optB88-vdW run on orthorhombic OSn (space group Pmn2₁), atomically thin sheet, 2 monolayers finished: cleavage energy = 0.4 J/m^2
LDA run on trigonal SSe₅Sn₃ (space group P31m), atomically thin sheet, 2 monolayers finished: cleavage energy = 0.3 J/m^2
PBE+D3(BJ) run on Sb2Se2Te (space group R-3m), sheet, 2 layers finished: cleavage energy = 0.4 J/m^2
optB88-vdW run on hexagonal BN (space group P6̄m2), atomically thin sheet, 3 monolayers finished: cleavage energy = 0.6 J/m^2